Computed values

## Bi4Po2O9Br2 (P4mm)
r2SCAN+rVV10 results
oxygen 2p occupation number per atom: 5.0
mean energy of the filled oxygen 2p states measured from the valence band edge: -2.33 eV
bromine 4p occupation number per atom: 5.6
mean energy of the filled bromine 4p states measured from the valence band edge: -1.39 eV

## Ti3SnB (Pm-3m, no. 221)
r2SCAN results
titanium 3d occupation number per atom: 2.9
DOS-weighted average of E − EF over occupied Ti 3d states: -2.02 eV
tin 5s occupation number per atom: 1.4
DOS-weighted average of E − EF over occupied Sn 5s states: -8.23 eV
tin 5p occupation number per atom: 3.2
DOS-weighted average of E − EF over occupied Sn 5p states: -3.08 eV

## ScTi2Al5 (I4/mmm, no. 139)
r2SCAN results
maximum ρλ over the transport axes: 20.0 ×10⁻¹⁶ Ω m²

## Sr7SnP6 (Ibam, no. 72)
r2SCAN+rVV10 results
single-crystal elastic constant C44: 19.2 GPa
single-crystal elastic constant C55: 20.0 GPa
single-crystal elastic constant C66: 22.0 GPa

## Li2TaO3 (C2/m)
r2SCAN results
single-crystal elastic constant C11: 278 GPa
single-crystal elastic constant C12: 104 GPa
single-crystal elastic constant C13: 23.5 GPa
single-crystal elastic constant C22: 287 GPa
single-crystal elastic constant C23: 40.0 GPa
single-crystal elastic constant C33: 212 GPa

## Mg2Ni3Sn3 (P63/mcm)
r2SCAN results
density of states at the Fermi energy including spin-orbit interaction: 0.41 per eV per atom

## PdPtCu6 (P4/mmm, no. 123)
r2SCAN results
mean Bader effective charge QB of Pd: -0.39 e
mean Bader effective charge QB of Pt: -0.69 e
mean Bader effective charge QB of Cu: 0.18 e

## SrAg2Al5 (Immm)
r2SCAN results
ΔEf: -0.21 eV per atom

## ZrV2Ru5B2 (P4/mbm, no. 127)
r2SCAN results
EFG Vzz (Zr): 1.14 ×10²¹ V/m²
EFG asymmetry parameter η at the Zr site: 0.15
Zr quadrupolar coupling constant CQ (absolute value): 4.85 MHz
Zr NQR frequency ν_NQR (highest line): 1.45 MHz
EFG Vzz (V): -1.33 ×10²¹ V/m²
EFG asymmetry parameter η at the V site: 0.91

## YZn2Al3 (C2/m)
r2SCAN results
EFG Vzz (Y): 1.75 ×10²¹ V/m²
EFG asymmetry parameter η at the Y site: 0.63

## RbKSiTeS2 (C2/m, no. 12)
r2SCAN+rVV10 results
mn* at 17° to the bc-plane normal: 0.70 m₀
conduction-band effective mass along b: 0.81 m₀
electron m* at 17° relative to the c axis: 3.1 m₀

## LaCoNiSi2 (I-4m2, no. 119)
r2SCAN results
Re εr at 633 nm wavelength: 1.4
imaginary permittivity ε″ at 633 nm: 13

## LaNiAuGe2 (P4/nmm)
r2SCAN results
reflectivity (450 nm): 45 %
reflectivity (550 nm): 49 %
reflectivity (633 nm): 48 %
reflectivity (650 nm): 49 %

## C14H13NO4S (P-1, no. 2)
r2SCAN+rVV10 results
S quadrupolar coupling constant CQ (absolute value): 6.19 MHz
S NQR frequency ν_NQR (highest line): 3.12 MHz

## K2LiMoCl6 (R-3m, no. 166)
r2SCAN+U+rVV10 results
mean K Bader volume: 22.6 Å^3
mean Li Bader volume: 3.4 Å^3
mean Mo Bader volume: 13.6 Å^3
mean Cl Bader volume: 30.5 Å^3

## LiRh2Zn3 (Cmmm, no. 65)
r2SCAN results
L* (CIELAB colour): 79
a* coordinate in CIELAB color space: -1
yellowness (b*): 8
CIELAB chroma C*: 8

## La2Pt4AlSn3 (P-4m2, no. 115)
r2SCAN results
lanthanum 5d occupation number per atom: 2.1
DOS-weighted average of E − EF over occupied La 5d states: -2.42 eV
lanthanum 4f occupation number per atom: 0.2
DOS-weighted average of E − EF over occupied La 4f states: -1.93 eV
platinum 5d occupation number per atom: 9.1
DOS-weighted average of E − EF over occupied Pt 5d states: -3.53 eV

## Cs2Ag2PaTe4 (C222, no. 21)
HSE06 results
calculated smallest direct gap: 2.43 eV

## Li6CdIn (Amm2)
r2SCAN results
nearest-neighbour Li–Li distance: 2.71 angstrom
closest Li–Cd contact distance: 2.82 angstrom
closest Li–In contact distance: 2.84 angstrom

## Ni9GaAs2 (P4/mmm, no. 123)
r2SCAN results
arsenic 4s occupation number per atom: 1.7
DOS-weighted average of E − EF over occupied As 4s states: -12.84 eV
arsenic 4p occupation number per atom: 3.7
DOS-weighted average of E − EF over occupied As 4p states: -5.99 eV

## KRhF6 (R-3, no. 148)
r2SCAN results
B/G ratio: 1.86
P-wave velocity VP: 3.07 km/s
transverse acoustic velocity: 1.71 km/s
average elastic wave velocity vm: 1.91 km/s
Debye temp.: 234 K
minimum lattice thermal conductivity κ_min: 0.61 W/(m·K)

## LaPdAu4 (P-6m2)
r2SCAN results
PDOS(EF) of lanthanum 5d orbitals per eV per atom of La: 0.84
PDOS(EF) of lanthanum 4f orbitals per eV per atom of La: 0.079
PDOS(EF) of palladium 4d orbitals per eV per atom of Pd: 0.20
PDOS(EF) of gold 5d orbitals per eV per atom of Au: 0.11

## V2MnB2 (P4/mbm, no. 127)
r2SCAN results
nearest-neighbour B–B distance: 1.80 angstrom
closest V–B contact distance: 2.22 angstrom
closest Mn–B contact distance: 2.23 angstrom

## Sc3Al4 (Immm)
r2SCAN results
μ_0M_s: 0.084 T
spin polarization at the Fermi level: 20 %